formula & space group & case & functional & remark & work function φ [eV] \\
\hline
RhCu$_{5}$ & Cmmm & (100) surface, 7.3 Å film & HISS & - & 4.6 \\
AuBi$_{2}$Te & R$\bar{3}$m & (11$\bar{2}$0) surface, 8.3 Å film & SOGGA & - & 4.3 \\
TaNbWMo & - & (110)-oriented film, about 9 Å thick & optPBE-vdW & - & 4.7 \\
MnPSe$_{4}$ & C2/m & 2D slab, 1 layer & LDA & - & 5.4 \\
L21 TiMn$_{2}$Ge & - & (110) surface, 4.1 Å film & PBEsol & doubtful & 4.2 \\
FeSi$_{2}$ & - & (110)-oriented film, about 8 Å thick, with Co for the outermost Fe & GAM & - & 4.7 \\
NiCu$_{3}$Al$_{3}$ & R3m & (11$\bar{2}$0) surface, 5.4 Å film & r²SCAN & - & 4.1 \\
V2Co2Au & P4/mbm & (100) surface, 6.8 Å film & PBEsol & doubtful: the cells may be in different spin or electronic states, so their differences needn't come from the stated change & 4.3 \\
TiNb$_{2}$N$_{3}$ & P$\bar{6}$m2 & (11$\bar{2}$0) surface, 4.4 Å film & PBEsol & - & 3.8 \\
Nb$_{2}$Te$_{3}$ & P2$_{1}$/m & (010) surface, 7.2 Å film & HSE12s & doubtful: this k-mesh is coarse for a metal & 5.1 \\
CaMnRuSi$_{2}$ & I$\bar{4}$m2 & (100) surface, 6.0 Å film & r²SCAN & - & 4.0 \\
CoPt3Ni3 & - & (010) film, about 7 Å thick (on the ordered crystal's own axes), with Ru for the outermost Pt & BLYP & - & 4.5 \\